PBEsol + Landauer transport predicts that Cl at the asymmetric 52.2° grain boundary (3 -4 0)/(2 -11 10) (Σ75) in bcc Mo (lowest arrangement found, 2.69 solute atoms per nm²) (remark: the same calculation in r2SCAN missed its lab check on pure metals' clean boundaries; the solute changed the boundary's structure) has a specific resistance added to the clean boundary's of 0.194 fΩ m², a specific resistance of 1.10 fΩ m², a mean electron reflection probability (incident from the (3 -4 0) grain) of 57.5 %, a mean electron reflection probability (incident from the (2 -11 10) grain) of 56.9 % and a Landauer conductance per area of 0.5201 ×10¹⁵ S/m².